Computed values

[r2SCAN] monoclinic Co16B15 (space group Cm) (remark: the magnetic order is undecided): largest site-resolved magnetic moment = 0.83 μB, volume magnetization μ0M = 0.00 T, absolute spin polarisation at the Fermi level = 0.00 %, FM stabilisation energy against the most favourable competing order = -6 meV per magnetic atom
[r2SCAN] tetragonal BaSrZrO4 (space group P-421m): V/N = 16.2 Å³/atom
[r2SCAN] cubic Ni8O7 (space group Fm-3m): net spin moment = 0.00 μB/atom
[r2SCAN] orthorhombic FeNiB (space group Fmmm): heat of formation = -0.21 eV per atom